Calculated properties

* clean W(110) surface, reaction Hf(NMe2)4 → C8H23HfN4* + H* (by C-H scission; Hf(NMe2)4 = tetrakis(dimethylamido)hafnium) at a full inhibitor layer of ethanol (bound by EtOH → C2H5O* + ½ H2; 6.7 per nm²), less one molecule per cell,, supercell area 1.48 nm², p_gas = 10 Pa: transition-state theory on rev-vdW-DF2//r2SCAN+rVV10 (remark: not checked against measurements; the reference layer relaxed to a lower form; with estimated vibrations) lg(k_rev/s⁻¹), T = 250 °C 12.2, base-10 logarithm of the reactive sticking coefficient, 250 °C -18.4
* clean Cu(111) surface, reaction Ru(tmm)(CO)3 → Ru(tmm)(CO)2* + CO* (Ru(tmm)(CO)3 = tricarbonyl(trimethylenemethane)ruthenium) at a full inhibitor layer of hexafluoroacetylacetone (enol) (bound by Hhfac → C5HO2F6* + ½ H2; 2.7 per nm²), supercell area 1.48 nm², p_gas = 10 Pa: transition-state theory on rev-vdW-DF2//r2SCAN+rVV10 (remark: not checked against measurements; a higher saddle may lie on the way; a product has no bond to the surface, and might desorb; from a constrained structure, not a true saddle; the inhibitors move aside, over an unknown barrier; with estimated vibrations) lg(k_rev/s⁻¹), T = 250 °C 2.5
* a-Si3N4 with 4.3 NH2/nm² and 4.3 NH/nm², reaction N-H* + Hf(NEtMe)4 → N-Hf(NEtMe)3* + HNEtMe (Hf(NEtMe)4 = tetrakis(ethylmethylamido)hafnium) at a full inhibitor layer of acetic acid (bound by AcOH + NH2* → C2H3O2* + NH3; 4.3 per nm²), less one molecule per cell,, supercell area 1.16 nm², p_gas = 10 Pa: transition-state theory on optB88-vdW//r2SCAN+rVV10 (remark: not checked against measurements; its edge-sharing tetrahedra may be unusually reactive; one patch of a glass that a learned potential made; the slab has a lower form; with estimated vibrations) lg(k_rev/s⁻¹), T = 250 °C 12.6, base-10 logarithm of the reactive sticking coefficient, 250 °C -7.9
* TiN (100), bare, reaction MoCl5 → MoCl4* + Cl* at a full inhibitor layer of ethanol (bound by EtOH → C2H5O* + ½ H2; 6.7 per nm²), supercell area 1.78 nm², p_gas = 10 Pa: transition-state theory on optB88-vdW//r2SCAN+rVV10 (remark: not checked against measurements; a product has no bond to the surface, and might desorb; an unconfirmed saddle; each molecule is taken to wait as the bound ion; with estimated vibrations) lg(k_rev/s⁻¹), T = 400 °C 5.2
* clean Mo(110) surface, reaction C4H10N* → C4H9* + HN* at a full inhibitor layer of butylamine (bound by BuNH2 → C4H10N* + ½ H2; 5.9 per nm²), A = 1.54 nm² per cell: transition-state theory on optB88-vdW//r2SCAN+rVV10 (remark: r2SCAN+rVV10 missed its lab check on layers' densities and losses; the products may lie far above their lowest places; with estimated vibrations) lg(k_rev/s⁻¹), T = 250 °C -0.4
* clean Ru(0001) surface, reaction H2 → H* + H*, supercell area 1.01 nm², p_gas = 10 Pa: transition-state theory on r2SCAN+rVV10 (remark: this method missed its lab check on barriers) lg(k_rev/s⁻¹), T = 250 °C 7.4, base-10 logarithm of the reactive sticking coefficient, 250 °C 0.0
* a-HfO2 with an OH site density of 6.7 sites/nm², reaction O-H* + HfCpCl3 → O-HfCl3* + CpH (HfCpCl3 = trichloro(cyclopentadienyl)hafnium) at a full inhibitor layer of bis(dimethylamino)dimethylsilane (bound by SiMe2(NMe2)2 + H* → SiC4H12N* + C2H7N; 1.7 per nm²), less one molecule per cell,, supercell area 1.19 nm², p_gas = 10 Pa: transition-state theory on rev-vdW-DF2//r2SCAN+rVV10 (remark: not checked against measurements; a higher saddle may lie on the way; an unconfirmed saddle; includes a rearrangement of the surface; one patch of a glass that a learned potential made; other bonds change too; with estimated vibrations) lg(k_rev/s⁻¹), T = 250 °C 4.9
* a-Al2O3 with an OH site density of 7.2 sites/nm², reaction OH* + AcOH → OAc* + H2O (AcOH = acetic acid), supercell area 1.11 nm², p_gas = 10 Pa: transition-state theory on HSE06-D3(BJ)//r2SCAN+rVV10 (remark: r2SCAN+rVV10 missed its lab check on sticking probabilities; one patch of a glass that a learned potential made; the slab has a lower form; with estimated vibrations) lg(k_rev/s⁻¹), T = 250 °C 12.1, base-10 logarithm of the reactive sticking coefficient, 250 °C 0.0
* amorphous SiO2 with 4.1 OH per nm², reaction O-H* + MoCp2H2 → O-MoH(C5H5)2* + H2 (MoCp2H2 = bis(cyclopentadienyl)dihydridomolybdenum), 1.45 nm² cell, gas at 10 Pa: transition-state theory on rev-vdW-DF2//r2SCAN+rVV10 (remark: this method missed its lab check on sticking probabilities; a higher saddle may lie on the way; one patch of a glass that a learned potential made; the reference surface relaxed to a lower form; the slab has a lower form; the surface rearranged as it relaxed) lg(k_rev/s⁻¹), T = 250 °C -0.1, base-10 logarithm of the reactive sticking coefficient, 250 °C -6.9